## Ga–O bond cleavage in Ga(OH)2(H2O)-OGa(OH)2(H2O) (a cluster model of Ga2O3) by HBr in aqueous solution, reactants plus 3 explicit H2O, preformed etchant complex conc. 1 M, incoming group attaches to the metal first
LC-ωPBE-D3(BJ)/SMD//B3LYP-D4 results
remark: this method missed its lab check; the change with temperature is unreliable; the metal has fewer neighbors than in many solids, so may react far more easily than its film; the metal may hold too few waters; ωB97M-V's barriers on metals are below measured ones; forms with a further bridge, which can be much lower, were left out
log10(k_Eyring/s⁻¹) per bond at 80 °C with 1 mol/L pre-associated etchant: 7.1

## aqueous oxidation of the Si-Si bond of SiH2(OH)-Si(SiH3)2GeH3 (a cluster model of SiGe) by HO2⁻, reactants plus 3 explicit H2O, etchant conc. 1 M, multistep oxidative route
LC-ωPBE-D3(BJ)/SMD//B3LYP-D4 results
remark: this method missed its lab check; the change with temperature is unreliable
log10 of the per-bond transition state theory rate in s⁻¹ at 80 °C in 1 M etchant: 6.3

## scission by aqueous HF2⁻ of the Ge–N bond in a Ge(OH)3-NHGe(OH)3 cluster modeling the oxidized surface of germanium nitride, 3 additional explicit water molecules, 1 M etchant, associative mechanism
LC-ωPBE-D3(BJ)/SMD//B3LYP-D4 results
remark: this method missed its lab check; the change with temperature is unreliable
log10 of the per-bond transition state theory rate in s⁻¹ at 80 °C in 1 M etchant: 6.7

## the aqueous cleavage of the Si-F bond of SiH3-F by water (helped by HF), 3 further explicit waters, etchant at 1 mol/L, associative path
r²SCAN-D4/SMD//B3LYP-D4 results
remark: this method missed its lab check; the change with temperature is unreliable
log10 of the per-bond transition state theory rate in s⁻¹ at 80 °C in 1 M etchant: 3.1

## aqueous reaction Si(OH)2F-NHSiH3 + HF + H3O⁺ (Si–N cleavage, silicon nitride cluster model), associative route in 1 M pre-associated etchant with 3 extra explicit solvent waters
r²SCAN-D4/SMD//B3LYP-D4 results
remark: this method missed its lab check; the change with temperature is unreliable; ωB97M-V's Si-N barriers are far below those from measured etch rates
log10(k_Eyring/s⁻¹) per bond at 80 °C with 1 mol/L pre-associated etchant: 5.9

## the aqueous cleavage of the Si-Si bond of Si(OH)F-Si on an edge of a ten-atom cage cut from silicon and capped with H, as on a (100) face (a cluster model of silicon) by F⁻, 3 further explicit waters, etchant at 1 mol/L, associative path
PBE0-D3(BJ)/SMD//B3LYP-D4 results
remark: this method missed its lab check; the change with temperature is unreliable
log10 of the per-bond transition state theory rate in s⁻¹ at 80 °C in 1 M etchant: 6.8

## aqueous Si–H oxidation of Si(OH)F2-H with HO2⁻ as the oxidizing agent, reactants plus 3 explicit H2O, etchant conc. 1 M, multistep oxidative route
r²SCAN-D4/SMD//B3LYP-D4 results
remark: this method missed its lab check; the change with temperature is unreliable
log10 of the per-bond transition state theory rate in s⁻¹ at 80 °C in 1 M etchant: 3.2

## aqueous cleavage of the Hf-O bond of Hf(OH)3-OAl(OH)2(H2O) (a cluster model of doped or mixed HfO2) by HCl, reactants plus 3 explicit H2O, preformed etchant complex conc. 1 M, incoming group attaches to the metal first
ωB97M-V/C-PCM//B3LYP-D4 results
remark: this method missed its lab check; the change with temperature is unreliable; the metal has fewer neighbors than in many solids, so may react far more easily than its film; the metal may hold too few waters; ωB97M-V's barriers on metals are below measured ones; forms with a further bridge, which can be much lower, were left out
log10(k_Eyring/s⁻¹) per bond at 80 °C with 1 mol/L pre-associated etchant: 3.7